Calculated properties

1. low-density non-crystalline InGaZnO4 (mass density 5.53 g/cm³), O atom (bonded to 1 Ga and 2 Zn at 1.84 to 1.91 Å) (the lower in coupling of 2 such), defect-free, quenched sample 3: r²SCAN with semicore states (remark: such values missed their lab check; a learned potential made the glass) ¹⁷O quadrupolar coupling constant C_Q 4.77 MHz
2. amorphous In-Ga-Zn oxide (In:Ga:Zn = 3:1:2), O atom (bonded to 3 In and 1 Ga at 2.04 to 2.22 Å), defect-free, quenched sample 3: HSE06 on r²SCAN geometries (remark: such values missed their lab check; a learned potential made the glass) ¹⁷O quadrupolar coupling constant C_Q -2.26 MHz
3. amorphous In-Ga-Zn oxide (In:Ga:Zn = 2:2:1), O atom (bonded to 2 Ga and 1 Zn; 2.37 Å from the defect) at interstitial H (charge +1; as a hydroxyl; nearest metals Ga at 2.5 Å, In at 2.7 Å, Ga at 2.8 Å, Zn at 2.8 Å and In at 2.9 Å): r2SCAN (remark: such values missed their lab check; a learned potential made the glass) ¹⁷O quadrupolar coupling constant C_Q 5.00 MHz, asymmetry parameter of the nuclear quadrupole interaction 0.40